H at an interstitial site (Hᵢ) in SnBaLi₂S₄ (I4̄2m) was studied in r²SCAN, against HSE06's band edges, where its donor transition level below the conduction band minimum equals 1.33 eV, its deepest defect level measured from the nearest band edge equals 1.33 eV, its acceptor ionization energy ΔE_A from the valence band edge equals 2.25 eV and its formation energy of interstitial H⁺ with the Fermi level at the valence band maximum equals -0.12 eV.
Within a hydrogen-like model (on r²SCAN+rVV10's band mass), Li at an interstitial site (Liᵢ) in CdHg₂Te₂Se (Cmc2₁) (remark: a hydrogen-like estimate) is found to have a donor transition level below the conduction band minimum of 0.00 eV and a deepest defect level measured from the nearest band edge of 0.00 eV.
N at an interstitial site (Nᵢ) in ferroelectric orthorhombic ZrO₂ was studied in r²SCAN, against HSE06's band edges, where its donor transition level below the conduction band minimum equals 3.41 eV, its acceptor ionization energy ΔE_A from the valence band edge equals 2.73 eV and its deepest defect level measured from the nearest band edge equals 2.73 eV.
Within r²SCAN, against HSE06's band edges, C at an interstitial site (Cᵢ) in Al₂SiTe (I4̄2d) is found to have a donor transition level below the conduction band minimum of 0.61 eV, an acceptor ionization energy ΔE_A from the valence band edge of 0.99 eV and a deepest defect level measured from the nearest band edge of 0.61 eV.
Interstitial O in Ca5Zr3F22 (P21212) was studied in r²SCAN, against HSE06's band edges, where its donor transition level below the conduction band minimum equals 6.27 eV, its acceptor ionization energy ΔE_A from the valence band edge equals 3.61 eV and its deepest defect level measured from the nearest band edge equals 3.87 eV.
A Ge substitutional on Bi (GeBi) in NbBiO₄ (Pnna) was studied in r²SCAN, against HSE06's band edges, where its donor transition level below the conduction band minimum equals 2.32 eV, its acceptor ionization energy ΔE_A from the valence band edge equals 2.04 eV and its deepest defect level measured from the nearest band edge equals 2.04 eV.
A Be interstitial (Beᵢ) in CdBeGe₂As₄ (I4̄) was studied in r²SCAN, against HSE06's band edges, where its donor transition level below the conduction band minimum equals 0.38 eV and its deepest defect level measured from the nearest band edge equals 0.38 eV.
Within r²SCAN, against HSE06's band edges, Cu at an interstitial site (Cuᵢ) in Sc₂O₃ (R3̄c) is found to have a donor transition level below the conduction band minimum of 0.75 eV and a deepest defect level measured from the nearest band edge of 2.43 eV.
Cl at an interstitial site (Clᵢ) in HfZn₂O₄ (C2/m) was studied in r²SCAN, against HSE06's band edges, where its donor transition level below the conduction band minimum equals 2.90 eV, its acceptor ionization energy ΔE_A from the valence band edge equals 1.66 eV and its deepest defect level measured from the nearest band edge equals 1.66 eV.
A Li substitutional on Pb (LiPb) in massicot (PbO) was studied in r²SCAN+rVV10, against HSE06's band edges, where its donor transition level below the conduction band minimum equals 2.57 eV, its acceptor ionization energy ΔE_A from the valence band edge equals 0.46 eV and its deepest defect level measured from the nearest band edge equals 0.46 eV.
Within r²SCAN, against HSE06's band edges, Ge on V's site in ε-VO(PO4) (Cc) is found to have a donor transition level below the conduction band minimum of 2.46 eV, an acceptor ionization energy ΔE_A from the valence band edge of 2.04 eV and a deepest defect level measured from the nearest band edge of 1.26 eV.
Within r²SCAN, against HSE06's band edges, H at an interstitial site (Hᵢ) in Al₂CTe (I4̄2d) is found to have a donor transition level below the conduction band minimum of 0.17 eV, a deepest defect level measured from the nearest band edge of 0.17 eV, an acceptor ionization energy ΔE_A from the valence band edge of 1.23 eV and a formation energy of interstitial H⁺ with the Fermi level at the valence band maximum of 0.26 eV.